First-principles data

## HP1-SiS2
r2SCAN results
density: 2.09 g/cm³
energy above competing phases: 5 meV/atom
cohesive energy: 4.28 eV/atom
experiment: SiS2 (Ibam): cohesive energy 4.21 eV per atom (heats of formation); SiS2 (orthorhombic, Ibam): density 2.02 g/cm³

## Be(NH2)2 in I-42d
r2SCAN results
magnetic moment: 0.00 μB/atom

## CsCu3S2 in #164
HSE06 results
theoretical band gap: 2.60 eV

## Ba2Ru2HgAs2 in P4/mmm
r2SCAN+rVV10 results
density: 7.82 g/cm³
cohesive energy: 4.29 eV/atom
states at Fermi level: 0.606 per eV per atom

## Sn2GeS6 in #162, against: Si
DD-RSH-CAM results
theoretical band gap by DD-RSH-CAM: 2.39 eV

## Mg2ZnO3 (01-12) in #164
r2SCAN results
ionization potential: 5.21 eV

## TiV2Ru5Ge2 in R-3m, (0001) surface
RPBE results
adsorption energy of whole N2 in RPBE: -0.60 eV

## TlThSbO6 in #149
r2SCAN+rVV10 results
volume: 14.3 Å³/atom